First-principles data

Crystal & Symmetry & System & Functional & Remark & Result \\
\hline
ZB AsGa & - & Ta(Ga), total magnetization (μB): 1 for q = +1, 2 for q = 0 & HSE06 & such barriers missed their lab check, and real ones can be far lower & classical barrier to electron trapping by the defect in charge state +1, from configuration-coordinate curves 1.31 eV; Marcus barrier for electron capture in charge state +1 1.30 eV; Marcus barrier for hole capture in charge state 0 0.58 eV \\
H_1 on Zr(0001) & - & - & r2SCAN+rVV10 & this method missed its lab check on barriers; the slab's magnetism may be an artefact & activation energy for adatom hopping along the easiest direction 0.312 eV \\
interstitial oxygen near the interface between amorphous HfO2 and the underlying amorphous InGaZn4O7 & - & distance 0.1 Å into a-InGaZn4O7 from interface 2, bonding: 2 O (q = +2), 1 Ga + 1 Hf + 1 Zn (q = -2) & HSE06 & one site in one model; this method missed its lab check & a_iso (17O, atom with the most spin, q = -1) -63.3 MHz \\
reaction Rh(hfac)(CO)2* → Rh(CO)2* + hfac* on Rh(111) precovered with 5.7 CO per nm² & - & 1.57 nm² cell, hfac: hexafluoroacetylacetonate & harmonic transition-state theory on r2SCAN+rVV10//rev-vdW-DF2 & the same calculation in rev-vdW-DF2 missed its lab check on clean surfaces' barriers; the barrier may be too high, as the path starts above the reactants' lowest state; the slab's lower magnetic state isn't used; may be too fast, as any rise to the separated fragments isn't counted & log10 of the forward rate constant in s⁻¹ at 200 °C 3.1; log10 of the forward rate constant in s⁻¹ at 300 °C 4.7; log10 of the forward rate constant in s⁻¹ at 400 °C 5.8; log10 γ (reaction probability per gas-phase collision with the surface, no blocking by the layer, 300 °C) 0.0 \\
amorphous MgSiO3 & - & reaction Si-O + H2 → Si-H + H-O of one molecule with one Si-O bond, at one 1.63 Å bond picked as typical, with the attacked Si bonded to 4 O, and the leaving O to 1 Si and 2 Mg at angles of 117° and 125° to the bond & transition-state theory on r2SCAN+rVV10 & not checked against measurements; a learned potential made the glass; other bonds change too; may be several orders of magnitude too high; the search is unsure in glasses with a metal; the highest of 3 saddles; rough, as the saddle's unstable mode wasn't resolved; a higher saddle may lie on the way; no tunnelling or back reaction & log₁₀ of the pseudo-first-order rate constant per bond in s⁻¹, in equilibrium with gas at 1 bar and 25 °C -37.1 \\
sapphire (Al2O3) & - & Y(Al)–O(i) complex, ground-state configuration in each charge state & DD-r2SCAN & not checked against measurements & ΔV_rel (q = +2, EF = EV) 24.4 Å^3; relaxation volume at charge +2, Fermi level at the bottom of the conduction band 40.5 Å^3 \\
PF2* → PF* + F* on the Si-terminated Mo5Si3(110) surface & - & - & optB88-vdW//rev-vdW-DF2 & not checked against measurements & energy change of the surface reaction, each species adsorbed on its own -0.08 eV \\
h-BN & P63/mmc & B on N's site next to Mg on B's site, at the measured lattice, charge +3, atom: B with 3 N at 1.47 to 1.55 Å, part of the defect & r2SCAN ΔSCF & such values missed their lab check, which had only other elements & initial-state component of the boron 1s XPS chemical shift, referenced to the defect-free host 5.04 eV \\
amorphous indium gallium zinc oxide with an atomic ratio of In:Ga:Zn = 5:1:6 & - & O atom (bonded to 2 In and 1 Ga; 3.94 Å from the defect) at an O vacancy with one H 3.7 Å away (charge -1; as H on metal; the missing O was bonded to 2 In and 2 Zn; the metals nearest to the vacant site are Zn at 1.8 Å, In at 2.0 Å, Zn at 2.3 Å, In at 2.7 Å and In at 3.4 Å) & r²SCAN & not checked against measurements; a learned potential made the glass; it may ionize in a larger cell; metals trap two of the electrons, and in HSE06 such forms are almost never as stable as charge +1; without the cell's charged background, about 0.2 eV higher per unit of positive charge; with the core hole its sign may differ & O 1s binding energy shift without final-state effects, relative to the O average in the defect-free film -0.38 eV; ΔEB(O 1s, initial state) with respect to the same site in the defect-free cell -0.15 eV \\
clean β-Si3N4(0001) slab & - & C atom (bonded to 2 H and 2 C; C-C 1.50 to 1.52 Å) of intact adsorbed Ru(EtCp)2, areal coverage of 0.67 per square nanometer & r2SCAN+rVV10 & the surface is metastable, as it has a lower form; partly dissociated, with a bond stretched by over 18% & C-H bond distance 1.09 angstrom; height above the topmost non-hydrogen atom of the adsorbate-free surface 4.5 angstrom \\
MgO & Fm-3m & Al(Mg)–B(Mg) complex, ground-state configuration in each charge state & DD-r2SCAN & not checked against measurements & lowest of the three principal elastic dipole components, charge +2, Fermi level pinned to the VBM (positive = lattice dilation) -4.4 eV; intermediate principal value of the elastic dipole tensor (positive = expansive) for charge state +2, Fermi level at the VBM -1.7 eV; P1 in the +2 charge state for EF = Ev (elastic dipole principal values ordered P1 ≥ P2 ≥ P3, positive for dilatation of the crystal) 4.3 eV \\
reaction Ti(CH3)2Cp2* → Ti(CH3)Cp2* + CH3* on Si-terminated C54-TiSi2(111) precovered with 5.5 I per nm² & - & slab area 1.82 × 10⁻¹⁴ cm² per cell & harmonic transition-state theory on optB88-vdW//rev-vdW-DF2 & the same calculation in rev-vdW-DF2 missed its lab check on clean surfaces' barriers; the surface itself rearranges; no saddle, and the path may rise further; may be too fast, as any rise to the separated fragments isn't counted & log10 of the forward rate constant in s⁻¹ at 200 °C 9.5; log10 of the forward rate constant in s⁻¹ at 300 °C 9.9; log10 of the forward rate constant in s⁻¹ at 400 °C 10.2 \\